According to r²SCAN on r²SCAN+rVV10 geometries, a surface Zr atom (bonded to 6 O, and to N of the adsorbate; 1.5 Å below the adsorbate-free surface's top heavy atom) beside intact adsorbed trisilylamine on hydroxylated monoclinic ZrO2(-111), with 4.5 bridging OH per nm² (coverage 0.75 per nm²) has a Bader charge of Zr (ground state) of 2.65 e and a Bader charge of Zr (with the core hole, counting its charge) of 2.70 e.